Compound	Space group	lab value	Functional	Remark	Result
Ag1 Cs1 K1 Sb1	P2₁/m, No. 11	-	DFT (r2SCAN)	-	relative permittivity εr (electronic contribution, averaged over directions) 6.306; polarization-averaged long-wavelength refractive index 2.511
Al4NPAs2	I-4	-	DFT (PBEsol)	doubtful	relative permittivity εr (electronic contribution, averaged over directions) 9.463; isotropic average of the lattice thermal conductivity tensor at 300 K 26.24 W/(m·K); κph(300 K) perpendicular to the c axis 27.15 W/(m·K); phonon thermal conductivity along the c-axis at 300 K 24.43 W/(m·K); average lattice thermal conductivity of the isotopically pure crystal at 300 K 26.24 W/(m·K); polarization-averaged long-wavelength refractive index 3.076
Br1 Cl2 F6 K3	C2/m, No. 12	-	DFT (PBEsol)	-	relative permittivity εr (electronic contribution, averaged over directions) 2.167; polarization-averaged long-wavelength refractive index 1.472
cubic scandium(III) fluoride	-	refractive index = 1.401 (at 589 nm)	EV93	-	relative permittivity εr (electronic contribution, averaged over directions) 2.194; polarization-averaged long-wavelength refractive index 1.481; extraordinary minus ordinary refractive index 0.000